Calculated properties

With r2SCAN, we obtain for Hf3Co2Ir (P4/mmm) a Fermi-level DOS including spin-orbit effects of 0.53 per eV per atom and an E_coh (SOC) of 6.24 eV/atom.
Calculations on Rh2SbTe2 (P63/mmc) with r2SCAN+rVV10 yield a ratio of absorption cross-section to particle volume for a small sphere suspended in water at wavelengths of 400 to 700 nm of 18 μm²/μm³ and a ratio of absorption cross-section to particle volume for a small sphere suspended in water at wavelengths of 700 to 1350 nm of 4.9 μm²/μm³.
Calculations on zircon-type yttrium orthovanadate with r2SCAN yield an electric field gradient V_zz at O of 1.96 ×10²¹ V/m², an EFG asymmetry (O) of 0.75, a magnitude of the O quadrupole coupling constant of 1.21 MHz and a max. NQR freq. (O) of 0.335 MHz.
Calculations on Zr₃Bi₂Sb (Cmcm, no. 63) with r2SCAN+rVV10 yield a mean atoms-in-molecules (AIM) charge on Zr of 1.17 e, a mean atoms-in-molecules (AIM) charge on Bi of -1.00 e and a mean atoms-in-molecules (AIM) charge on Sb of -1.51 e.
With r2SCAN, we obtain for Zr₂ZnN (R3̄m, no. 166) an ε_2 at 0.5 eV excluding the intraband (Drude) term of 6.9, an ε_2 at 0.75 eV excluding the intraband (Drude) term of 18, an ε_2 at 1 eV excluding the intraband (Drude) term of 30, an ε_2 at 1.25 eV excluding the intraband (Drude) term of 35, an ε_2 at 1.5 eV excluding the intraband (Drude) term of 27 and an ε_2 at 2 eV excluding the intraband (Drude) term of 24.
Calculations on Y4Se3S2 (C2/m) with r2SCAN+rVV10 yield a bare Drude plasma energy of 3.43 eV, a smallest principal Drude plasma energy ħω_p of 2.96 eV, a lowest plasmon energy ħω_pl of 1.75 eV, a transparency bandwidth above the plasmon resonance of 1.43 eV, a solar absorptivity of the opaque material of 59 % and a light transmittance τ_v of a 10 nm layer of 90 %.
With r2SCAN, we obtain for Nb3Mo3SnSi (R3) a density of electronic states at ε_F of 0.38 per eV per atom.
With r2SCAN with spin–orbit coupling, we obtain for CdTe (cadmium telluride) (R3̄m, no. 166) a r2SCAN E_g w/ SOC of 1.11 eV. In the lab, CdTe (F-43m) shows a band gap of 1.45 eV (bulk).
With r2SCAN, we obtain for YAu₂Ga₂ (I4/mmm, no. 139) an ε_2 at 3 eV excluding the intraband (Drude) term of 11 and an ε_2 at 5 eV excluding the intraband (Drude) term of 8.5.
Calculations on Ca₃Ni₇C₂ (R3̄m, no. 166) with r2SCAN yield an ε_2 at 0.5 eV excluding the intraband (Drude) term of 83, an ε_2 at 0.75 eV excluding the intraband (Drude) term of 36, an ε_2 at 1 eV excluding the intraband (Drude) term of 30, an ε_2 at 1.25 eV excluding the intraband (Drude) term of 28, an ε_2 at 1.5 eV excluding the intraband (Drude) term of 25 and an ε_2 at 2 eV excluding the intraband (Drude) term of 15.
Calculations on UCoSn (P-62m) with r2SCAN yield a real part of the dielectric function at 633 nm of 9.5 and an imaginary dielectric function ε_2(633 nm) of 27.
With r2SCAN, we obtain for La₂NF (R3̄m, no. 166) a density of electronic states at ε_F of 0.31 per eV per atom.
Calculations on Tl₄Ce₃MnS₈ (R3̄m, no. 166) with r2SCAN+rVV10 yield a ΔE_f of -1.43 eV/atom.
With r2SCAN+rVV10, we obtain for Y₄AsPTe₂ (P2/m, no. 10) a shear modulus G of 49.4 GPa, a Young's modulus of 122 GPa, a transverse contraction ratio of 0.23, a theoretical density of 5.68 g/cm³, a bulk modulus of 76.6 GPa and a universal anisotropy index (5G_V/G_R + K_V/K_R − 6) of 0.86.
With HSE06, we obtain for C₃₀H₃₂N₆NiO₄P₂S₄ (P1̄, no. 2) a computed band gap of 1.68 eV.
With r2SCAN shifted to the HSE06 gap, we obtain for Ag3GeP7 (P21/m) a computed E_onset − E_g of 0.63 eV, an absorption threshold for vertical transitions at α = 10 μm⁻¹ of 1.86 eV, a 589 nm absorption coefficient due to k-conserving transitions of 17 per μm and an ideal solar conversion efficiency of a 0.5 micron thick PV cell without phonon-assisted absorption of 16.6 %.
With r2SCAN, we obtain for Ta₄Au₂CN (P3̄m1, no. 164) a computed band gap of 0.00 eV.
With r2SCAN, we obtain for mückeite (BiCuNiS₃) a minimum Ni–S interatomic distance of 2.22 Å, a minimum Cu–S interatomic distance of 2.26 Å and a minimum Bi–S interatomic distance of 2.63 Å.
With r2SCAN, we obtain for LaNiRhB₂C (I4̄m2, no. 119) a bulk resistivity times mean free path along the axis where the product is largest of 25.0 ×10⁻¹⁶ Ω m².
Calculations on ordered KSe₀.₅S₂.₅ (P1, no. 1) with r2SCAN+rVV10 yield an energy above the convex hull of 103 meV/atom, a cohesive energy per atom of 3.02 eV/atom and a theoretical density of 2.18 g/cm³.
With r2SCAN, we obtain for CoAsTe (P2₁3, no. 198) a ΔE_f of -0.19 eV/atom.
With r2SCAN, we obtain for LaY2Rh3 (P-3m1) an avg. Im ε_inter for λ from 800 to 2500 nm of 34.
With r2SCAN, we obtain for Ba₆EuCl₂F₁₂ (P6̄, no. 174) a total magnetic moment per atom of 0.33 μ_B/atom.
Calculations on ordered Rb₀.₅K₀.₂₅Na₀.₂₅I (P2/m, no. 10) with r2SCAN+rVV10 yield an electron band mass of 0.34 mₑ.